zinc-blende Si0.5Sn0.5 by DFT (PBEsol) => calculated minimum vertical band gap 0.569 eV
CaZnO2 (#156), -1% biaxial strain in the (0001) plane by PBE0@PBE => calculated minimum vertical band gap 4.870 eV